Calculated properties

When a two-dimensional crystal of monoclinic YGdBr$_{6}$ [C2, no. 5] (2-layer-thick film) is calculated with PBE+D3(BJ), the magnetization M is 0.9 μ_B/atom.
We ran TPSS on rhombohedral SnTi$_{3}$Y$_{4}$O$_{14}$ [R-3m, no. 166] (remark: doubtful) and found that its hole effective mass (harmonic mean over directions) is 1.135 m0.
We ran HSE06 on neutral Te$_\text{Cr}$ in a sheet of GeCrTe$_{3}$ (periodic cell with 30 atoms) and found that its calculated maximum bandgap in the neighbourhood of the Fermi energy is 0.858 eV, its cell spin magnetic moment is 14 μB and its maximum atom-resolved spin moment is 3.276 μB.
We ran PBE on a (100) slab of tetragonal rutile vanadium(IV) oxide (d$_{slab}$ = 11.3 Å) and found that its work function is 5.5 eV. As measured, VO2 (P21/c) has a work function of 4.81 eV.
We ran PET-MAD-S 1.6 (machine-learned potential) on I$_\text{Te}$ (3-fold site) in rhombohedral GeBi$_{2}$Te$_{4}$ [R-3m, no. 166] (1 out of 16) (remark: doubtful: it includes the strain energy of another functional's geometry) and found that its substitution energy is -0.2 eV.
When neutral C$_\text{i}$ in orthorhombic Al$_{6}$Ni$_{3}$CoRu$_{2}$ [Cmmm, no. 65] (periodic cell with 36 atoms) is calculated with PBE, the electronic DOS in a window of about ±0.4 eV centered on the Fermi energy is 0.426 states/eV per atom.
When a (110) slab of cubic lead(II) telluride [Fm-3m, no. 225] (d$_{slab}$ = 13.5 Å) is calculated with LDA, the mean nearest-neighbour (NN) spacing is 3.037 Å, the film thickness measured between the outermost atomic centers is 11.51 Å and the minimum atomic pair distance r$_{min}$ is 3.016 Å.
When the (10-10) surface of wurtzite AlN [P63mc] (8.1 Å film) is calculated with MACE-MPA-0+D3(BJ) (machine-learned potential), the surface energy is 2.5 J/m2.
When the (110) surface of HfTi3N4 [P4/mmm] (6.5 Å film) is calculated with PBE, the surface energy is 1.2 J/m2.
We ran LDA on a sheet of FeS and found that its work function is 5.1 eV.
When a (001) slab of orthorhombic Hf$_{2}$MgO$_{5}$ [Cmcm, no. 63] (d$_{slab}$ = 10.4 Å) is calculated with PBEsol, the calculated energy band gap is 3.6 eV.
We ran PBE on a (110) slab of tetragonal ordered Hf$_{0.5}$Zr$_{0.5}$O$_{2}$ [I4$_{1}$/a, no. 88] (d$_{slab}$ = 3.5 Å) and found that its calculated min. direct gap is 3.855 eV.